First-principles data

Compound, System, Method, Remark, Result
splitting of surface-bound MoNCl2 into surface-bound MoCl2 and one nitrogen adatom on the (001) face of beta-Mo2N terminated by molybdenum and nitrogen, -, optB88-vdW//rev-vdW-DF2, this method puts whole depositions too far uphill, ΔEr (each adsorbed species calculated separately) -0.11 eV
the reaction SiHCl3* → SiCl3* + H* on Si-terminated CoSi2(111), -, rev-vdW-DF2, not checked against measurements, ΔEr (each adsorbed species calculated separately) -1.03 eV
the reaction HiPr-amd* → iPr-amd* + H* on Ni-terminated δ-Ni2Si(100) (axes b < a < c), "HiPr-amd: N,N'-diisopropylacetamidine, iPr-amd: N,N'-diisopropylacetamidinate", rev-vdW-DF2, not checked against measurements, ΔEr (each adsorbed species calculated separately) 0.02 eV
bare (110) face of molybdenum, "reaction [C6H6N]* + Mo(NtBu)2(NMe2)2 → NMe2* + [C6H6N]Mo(NtBu)2(NMe2)* (Mo(NtBu)2(NMe2)2 = bis(tert-butylimido)bis(dimethylamido)molybdenum) at a full inhibitor layer of aniline (bound by aniline → C6H6N* + ½ H2; 2.6 per nm²), less one molecule per cell,, 1.54 nm² cell", r²SCAN+rVV10, not checked against measurements, reaction energy from the separated reactants to the adsorbed products -1.76 eV
(101) surface of α-cristobalite SiO2 with a single-silanol density of 4.9 nm⁻², "etch step (*O)2SnF2 + HCl(g) → (*O)SnClF2 + *OH (HCl breaking the Sn-O back bond; once the site has reacted with 1 HF; Sn in place of the reacting Si atom; the site also has a dative bond to *OH), 1.63 nm² cell", RPBE//r²SCAN+rVV10, not checked against measurements, reaction energy at the most favourable site found (product relative to separated reactants) -0.79 eV
a-HfO2 slab with 6.7 surface OH per nm², "reaction O-H* + Hf(NMe2)4 → O-Hf(NMe2)3* + HNMe2 (Hf(NMe2)4 = tetrakis(dimethylamido)hafnium) at a full inhibitor layer of ethanol (bound by EtOH + OH* → C2H5O* + H2O; 5.9 per nm²), less one molecule per cell,, 1.19 nm² cell", ωB97M-V//r²SCAN+rVV10, not checked against measurements; one patch of a glass that a learned potential made; the separated products may be too high, ΔE_rxn (separated reactants → separated products) -0.21 eV
SiHCl2* → SiHCl* + Cl* on the Mo/Si-terminated (110) surface of tetragonal MoSi2, -, rev-vdW-DF2, not checked against measurements, ΔEr (each adsorbed species calculated separately) -0.27 eV
unmodified α-Al2O3(0001) surface, "etch step CCl4(g) → CCl3 (near the surface, with no covalent bond to it) + Cl (on 1 Al), where the CCl3 is held as a cation (CCl4 breaking its C-Cl bond), 1.37 nm² cell", rev-vdW-DF2//r²SCAN+rVV10, not checked against measurements; the product is barely a minimum, reaction energy from the separated reactants to the product -0.27 eV